Q: What does DFT-PBE give for the (110) facet of tetragonal WSi2 (9.1 Å thick film) (remark: doubtful: it includes the strain energy of another functional's geometry)?
A: The specific surface energy is 2.24 J m⁻².

Q: What does DFT-PBE give for the (0001) facet of rhombohedral GaInO3 [R-3] (19.1 Å thick film)?
A: The specific surface energy is 1.01 J m⁻².

Task: estimate the SevenNet-0 (machine-learned potential) result for the (11-20) surface of α-MoB2 [P6/mmm] (7.5 Å film).
Answer: specific surface energy 1.21 J m⁻²

Task: estimate the optB88-vdW result for the (0001) facet of ilmenite NbLiO3 (9.5 Å thick film).
Answer: specific surface energy 0.53 J m⁻²

Task: estimate the DFT (LDA) result for the (11-20) facet of rhombohedral Al2Ga2InSb5 [R3m] (6.7 Å thick film) (remark: doubtful: it includes the strain energy of another functional's geometry).
Answer: specific surface energy 0.64 J m⁻²

Q: What does DFT-PBEsol give for the (110) facet of rutile GeO2 (9.4 Å thick film)?
A: The specific surface energy is 1.12 J m⁻².

Q: What does DFT-PBE give for the (11-20) surface of Pb2SSe [R-3m] (6.4 Å film)?
A: The specific surface energy is 0.52 J m⁻².

Task: estimate the PET-OMat-S (machine-learned potential) result for the (010) facet of orthorhombic NiPt5Si3 [Amm2] (16.9 Å thick film).
Answer: specific surface energy 1.42 J m⁻²

Task: estimate the DFT-PBEsol result for the (11-20) facet of trigonal Y3Si2I [P-3m1] (6.2 Å thick film).
Answer: specific surface energy 1.29 J m⁻²

Q: What does MACE-MPA-0+D3(BJ) (machine-learned potential) give for the (010) surface of NaSc2AgO4 [C2/m] (6.4 Å film)?
A: The specific surface energy is 1.51 J m⁻².

Q: What does r2SCAN+rVV10 give for the (010) facet of monoclinic ZnHg3Se2Te2 [Cm] (8.7 Å thick film) (remark: doubtful: it includes the strain energy of another functional's geometry)?
A: The specific surface energy is 0.27 J m⁻².

Q: What does PET-MAD-S 1.6 (machine-learned potential) give for the (11-20) surface of AlB2N3 [P3m1] (4.1 Å film)?
A: The specific surface energy is 1.79 J m⁻².

Q: What does PBE+D3 give for the (11-20) surface of PbSb2O6-type CaSb2O6 [P-31m] (10.5 Å film) (remark: doubtful: it includes the strain energy of another functional's geometry)?
A: The specific surface energy is 1.48 J m⁻².

Task: estimate the DFT (r2SCAN) result for the (010) surface of W3Mo2 [Fmmm] (6.8 Å film) (remark: doubtful: it includes the strain energy of another functional's geometry).
Answer: specific surface energy 3.43 J m⁻²

Task: estimate the DFT (LDA) result for the (001) facet of delta-HfN (13.5 Å thick film).
Answer: specific surface energy 1.87 J m⁻²

Q: What does DFT-PBEsol give for the (11-20) facet of rhombohedral Fe3Mn [R-3m] (6.0 Å thick film) (remark: doubtful)?
A: The specific surface energy is 3.55 J m⁻².